Computed values

AFI-type SiO2 at 355 K and 1 bar, SF6 alone
functional: VASP (PBE-D3)
heat of adsorption: 38.6 kJ/mol
guest diffusion barrier: 0.753 RT